Computed values

Zr₆Cr₃IrPt₂ (Cmmm) by DFT-HSE06 (remark: doubtful) => E_f -0.41 eV per atom
InGaSeTe (P3m1) by optB88-vdW => E_f -0.45 eV per atom